Crystal	Symmetry	Method	Remark	Total energy with respect to the P-62m structure [meV/atom]
tetragonal Ti2Ge	P4/nmm	vdW-DF-cx	doubtful: it includes the strain energy of another functional's geometry	25.67